PET-OMAD-S (machine-learned potential) predicts that BaLuCuS2Te in #63 has a lowest optical-branch frequency at the BZ center (negative for an imaginary mode) of 22.11 cm^-1.
r²SCAN predicts that Rb2ZrClBr5 in #107 has an absorption edge at α = 10 μm⁻¹ of 3.452 eV, a 589 nm reflectivity of 11.29 %, a RI at 589 nm of 2.012, an extinction coefficient κ (λ = 589 nm) of 0.000, a RI at 193 nm of 1.952 and an extinction coefficient κ (λ = 193 nm) of 0.768.
revTPSS predicts that Zr6CN5 in #12 (-1% uniaxial strain parallel to [010]) has a calculated band gap of 0.00 eV.
SevenNet-l3i5 (machine-learned potential) gives Pb6S5Se in #12 (+1.6% strain along [100], no Poisson relaxation) a strain energy of 1.774 meV atom⁻¹ and a uniaxial tensile stress (negative in compression) of 1.258 GPa.
AM05 gives BaOsF6 in #166 (under 10 GPa) a largest local magnetic moment (spin contribution) of 1.447 μ_B.
PET-OMat-S (machine-learned potential) gives CrAs2 in #205 a formation energy of 0.05 eV atom⁻¹.
r²SCAN gives Nb5Ir in C2/m an average Nb-site bond length (first coordination sphere) of 2.985 Å.
LDA (VWN) gives CrPt12Zn3 in #123 ((001) in-plane biaxial strain of -1.5%) a N(E) within ~0.4 eV of EF of 0.834 states/eV per atom, a spin polarisation near the Fermi level of 17.15 % and a largest local magnetic moment (spin contribution) of 2.152 μ_B.
rSCAN gives Sc4BSb2 in #139 (remark: doubtful: it includes the strain energy of another functional's geometry) a formation energy of -0.91 eV atom⁻¹.
Stillinger-Weber (force field) gives Hg3SeTe2 in #9 an atomic volume of 31.7 Å³/atom.
r²SCAN predicts that SrLi2S2 in #141 has a formation energy of -1.71 eV atom⁻¹.
SG4 predicts that MgS in #186 has a calculated minimum vertical band gap of 3.293 eV.
r²SCAN gives Hf2RhCu3 in #99 a 589 nm reflectivity of 44.90 %, a RI at 589 nm of 3.757, an extinction coefficient κ (λ = 589 nm) of 2.155, a RI at 193 nm of 1.446 and an extinction coefficient κ (λ = 193 nm) of 2.419.
GGA-PBEsol predicts that BaPbMnO4 in #42 (constrained to the BaCaMnO4 lattice) (remark: doubtful: it relaxed to a cell whose proportions differ from the given one's by over 8%) has a harmonic mean of the directional hole effective masses of 0.926 m0 and a largest local magnetic moment (spin contribution) of 2.474 μ_B.
MACE-MPA-0 (machine-learned potential) gives FeRhO4 in #44 a B0 of 168 GPa.
TASK predicts that La2Te2S in #166 (+3% equibiaxial strain in (0001), other strain components zero) has a calculated minimum vertical band gap of 2.461 eV.
optB88-vdW gives LaNi2S4 in #88 ((110)-layered antiferromagnetic order) a net spin moment of 0.00 μB per atom.
BEEF-vdW predicts that Mg3RuPd2InPb2 in #38 has an atomic volume of 20.4 Å³/atom.
LDA (VWN) gives RuAl2 in #225 a N(E) within ~0.2 eV of EF of 0.413 states/eV per atom and a ⟨vF⟩ of 7.578 10⁵ m/s.
GGA-PBEsol predicts that Sr3NiBi2O9 in P-3m1 (remark: without LO-TO splitting) has a highest phonon wavenumber at q = 0 (without LO–TO splitting) of 606 cm^-1.
EAM (force field) predicts that Pd2Cu5 in #15 has a B0 of 132 GPa.
r²SCAN gives Cd2Pt6Si in #12 a formation energy of -0.42 eV atom⁻¹.
HSE gives Sr3Al3Si2VO14 in P321 (remark: doubtful) a me* of 2.60 m0.
PET-OMat-S (machine-learned potential) gives Ag8Al3Ga3 in #6 (Pm-ordered, unlike-pair fraction 58%) an atomic volume of 17.4 Å³/atom.